DFT-r2SCAN predicts that DyCo3B2 (space group P6/mmm) has a mean Dy on-site force constant of 151 N/m, a mean Co on-site force constant of 222 N/m and a mean B on-site force constant of 171 N/m.
DFT-r2SCAN gives Ti2FeNiSb2 (space group R3m) a mean Ti on-site force constant of 161 N/m, a mean Fe on-site force constant of 224 N/m, a mean Ni on-site force constant of 157 N/m and a mean Sb on-site force constant of 211 N/m.
r2SCAN+rVV10 predicts that CuZn2AlTe4 (space group I-42m) has a mean Cu on-site force constant of 68 N/m, a mean Zn on-site force constant of 88 N/m, a mean Al on-site force constant of 138 N/m and a mean Te on-site force constant of 131 N/m.
DFT-r2SCAN predicts that moganite-type AlPO4 has a mean Al on-site force constant of 469 N/m, a mean P on-site force constant of 1090 N/m and a mean O on-site force constant of 413 N/m.
DFT-r2SCAN predicts that Ca2MnAs2 (space group Cmc21) has a mean Ca on-site force constant of 75 N/m, a mean Mn on-site force constant of 99 N/m and a mean As on-site force constant of 104 N/m.
DFT-r2SCAN predicts that MgCd3O4 (space group Pmmm) has a mean Mg on-site force constant of 98 N/m, a mean Cd on-site force constant of 152 N/m and a mean O on-site force constant of 122 N/m.
DFT-r2SCAN gives Ge-III a mean Ge on-site force constant of 156 N/m.
DFT-r2SCAN gives NaEr(PO4)F (space group C2/m) a mean Na on-site force constant of 38 N/m, a mean Er on-site force constant of 263 N/m, a mean P on-site force constant of 1042 N/m, a mean O on-site force constant of 343 N/m and a mean F on-site force constant of 109 N/m.
r2SCAN+U predicts that Zn2VO(PO4)2 (space group I4cm) has a mean Zn on-site force constant of 177 N/m, a mean V on-site force constant of 547 N/m, a mean P on-site force constant of 1022 N/m and a mean O on-site force constant of 351 N/m.
DFT-r2SCAN gives Al5As3S3 (space group Pmm2) a mean Al on-site force constant of 180 N/m, a mean As on-site force constant of 190 N/m and a mean S on-site force constant of 143 N/m.
r2SCAN+rVV10 predicts that Sr2Bi2Se5 (space group P-3m1) has a mean Sr on-site force constant of 84 N/m, a mean Bi on-site force constant of 82 N/m and a mean Se on-site force constant of 74 N/m.
DFT-r2SCAN gives Li3AlMo2O6(AsO4)2 (space group P-1) a mean Li on-site force constant of 34 N/m, a mean Al on-site force constant of 302 N/m, a mean Mo on-site force constant of 781 N/m, a mean As on-site force constant of 779 N/m and a mean O on-site force constant of 281 N/m.
DFT-r2SCAN predicts that MgTiRhGa (space group F-43m) has a mean Mg on-site force constant of 129 N/m, a mean Ti on-site force constant of 175 N/m, a mean Rh on-site force constant of 131 N/m and a mean Ga on-site force constant of 126 N/m.
DFT-r2SCAN predicts that Co7NiSi16 (space group Fm-3m) has a mean Co on-site force constant of 251 N/m, a mean Ni on-site force constant of 212 N/m and a mean Si on-site force constant of 178 N/m.
DFT-r2SCAN predicts that Fe2Se3S (space group Pm) has a mean Fe on-site force constant of 251 N/m, a mean Se on-site force constant of 210 N/m and a mean S on-site force constant of 180 N/m.
r2SCAN+rVV10 predicts that SrCuInSe3 (space group P21/m) has a mean Sr on-site force constant of 64 N/m, a mean Cu on-site force constant of 66 N/m, a mean In on-site force constant of 100 N/m and a mean Se on-site force constant of 93 N/m.
r2SCAN+rVV10 predicts that AgBiP2Se6 (space group R-3) has a mean Ag on-site force constant of 22 N/m, a mean Bi on-site force constant of 90 N/m, a mean P on-site force constant of 276 N/m and a mean Se on-site force constant of 112 N/m.
DFT-r2SCAN predicts that farringtonite Mg3(PO4)2 has a mean Mg on-site force constant of 184 N/m, a mean P on-site force constant of 1059 N/m and a mean O on-site force constant of 362 N/m.
DFT-r2SCAN predicts that orthorhombic CuTa2O6 (space group Pmmm) has a mean Cu on-site force constant of 200 N/m, a mean Ta on-site force constant of 441 N/m and a mean O on-site force constant of 227 N/m.
r2SCAN+rVV10 predicts that PdS2O6F2 (space group P-3) has a mean Pd on-site force constant of 203 N/m, a mean S on-site force constant of 1251 N/m, a mean O on-site force constant of 395 N/m and a mean F on-site force constant of 222 N/m.
DFT-r2SCAN gives BiRh3O6 (space group Cmmm) a mean Bi on-site force constant of 169 N/m, a mean Rh on-site force constant of 437 N/m and a mean O on-site force constant of 233 N/m.
r2SCAN+U gives perovskite TmVO3 a mean Tm on-site force constant of 222 N/m, a mean V on-site force constant of 340 N/m and a mean O on-site force constant of 199 N/m.
r2SCAN+U gives norbergite-type Fe3BO6 a mean Fe on-site force constant of 262 N/m, a mean B on-site force constant of 436 N/m and a mean O on-site force constant of 261 N/m.
r2SCAN+rVV10 predicts that In2VTe4 (space group P-3m1) has a mean In on-site force constant of 116 N/m, a mean V on-site force constant of 109 N/m and a mean Te on-site force constant of 101 N/m.
DFT-r2SCAN gives SrAlSi (space group P-6m2) a mean Sr on-site force constant of 67 N/m, a mean Al on-site force constant of 119 N/m and a mean Si on-site force constant of 121 N/m.
DFT-r2SCAN gives Ta7Co6 (space group R-3m) a mean Ta on-site force constant of 191 N/m and a mean Co on-site force constant of 166 N/m.
DFT-r2SCAN gives TmP5 (space group P21/m) a mean Tm on-site force constant of 125 N/m and a mean P on-site force constant of 204 N/m.
DFT-r2SCAN gives K3ScSi2O7 (space group P63/mmc) a mean K on-site force constant of 55 N/m, a mean Sc on-site force constant of 247 N/m, a mean Si on-site force constant of 736 N/m and a mean O on-site force constant of 282 N/m.
DFT-r2SCAN gives Bi2O2Se (space group I4/mmm) a mean Bi on-site force constant of 131 N/m, a mean O on-site force constant of 127 N/m and a mean Se on-site force constant of 49 N/m.
r2SCAN+rVV10 predicts that GaSiTe3 (space group P-31m) has a mean Ga on-site force constant of 56 N/m, a mean Si on-site force constant of 208 N/m and a mean Te on-site force constant of 97 N/m.
DFT-r2SCAN predicts that L12 CrPt3 (space group Pm-3m) has a mean Cr on-site force constant of 125 N/m and a mean Pt on-site force constant of 187 N/m.
DFT-r2SCAN gives MgZr3N (space group Pm-3m) a mean Mg on-site force constant of 92 N/m, a mean Zr on-site force constant of 158 N/m and a mean N on-site force constant of 190 N/m.